* Ga$_4$N$_3$P (P$\bar{6}$m2): r2SCAN+D3(BJ) atomic volume 17.7 Å^3/atom
* GaBP2 (P-4m2), -3% biaxial strain in the (001) plane: PBE atomic volume 15.2 Å^3/atom